First-principles data

r²SCAN+rVV10 run on NiSi(010) without adsorbates, in the Pnma convention that takes b as the shortest axis, reaction BuSH → C4H9S* + H* (by C-H scission; BuSH = butanethiol), 1.13 nm² surface unit cell (remark: this method missed its lab check on barriers; the slab has a lower form) finished: barrier height measured from the adsorbed state = 1.14 eV, saddle-point energy relative to the isolated reactants = -0.22 eV
optB88-vdW//r²SCAN+rVV10 run on amorphous Al2O3 with 7.2 OH per nm², MoOCl4 adsorbed on a full inhibitor layer of acetic acid (bound by AcOH + OH* → C2H3O2* + H2O; 5.4 per nm²), less one molecule per cell,, 1.11 nm² cell (remark: not checked against measurements; includes a rearrangement of the surface; one patch of a glass that a learned potential made; the reference layer relaxed to a lower form; the slab has a lower form) finished: molecular adsorption energy (negative if bound) = -0.99 eV
harmonic transition-state theory on rev-vdW-DF2 run on reaction PhEt* → cyclo[C(CH2CH2)CHCHCHCHCH]* + H* on Ru(10-15), PhEt: ethylbenzene (remark: this method missed its lab check on barriers) finished: log10 k_fwd (s⁻¹) at 200 °C = 9.5, log10 k_fwd (s⁻¹) at 300 °C = 10.0, log10 k_fwd (s⁻¹) at 400 °C = 10.3, log10 of the backward rate constant in site⁻¹ s⁻¹ at 300 °C and unit coverages = 6.5, base-10 logarithm of the reactive sticking coefficient at 300 °C = 0.0
ωB97X-D3(BJ) run on gaseous InMe(OSiH3)⁺, singlet, cation of: methyl(siloxo)indium finished: net atomic charge of indium in the Hirshfeld scheme = 1.05 e, total Hirshfeld charge of the methyl group = 0.10 e, Hirshfeld charge on the siloxo ligand = -0.14 e